rhombohedral Br6CdTi (R-3, no. 148)
functional: optB88-vdW
formation energy: -1.3 eV per atom